Simulation summary

According to PBEsol on r2SCAN geometries, C on N's site (in the electrode's outer plane; nearest its centre are C at 0.0 Å, Ti at 2.1 Å and Ti at 2.1 Å) in a stack of MIM structure with a monoclinic HfO2(010) dielectric, TiN(001) electrodes and 3.7 × 10¹⁴ cm⁻² of excess O (remark: atoms' shifts narrowly missed their lab check; one small model of the interface) has an initial-state Ti 2p binding-energy shift caused by the defect (mean over 2 atoms 2.1 Å from the defect's centre, the 3rd highest in value of 3 sorts there) of -0.29 eV, an initial-state Ti 2p binding-energy shift caused by the defect (mean over 2 atoms 2.1 Å from the defect's centre, the 2nd highest in value of 3 sorts there) of -0.22 eV, an initial-state Ti 2p binding-energy shift caused by the defect (one atom 2.1 Å from the defect's centre, the highest in value of 3 sorts there) of -0.08 eV, an initial-state O 1s binding-energy shift caused by the defect (mean over 2 atoms 2.9 Å from the defect's centre) of -0.03 eV, an initial-state N 1s binding-energy shift caused by the defect (mean over 3 atoms 2.9 Å from the defect's centre) of -0.03 eV and an initial-state N 1s binding-energy shift caused by the defect (mean over 4 atoms 3.0 Å from the defect's centre) of -0.04 eV.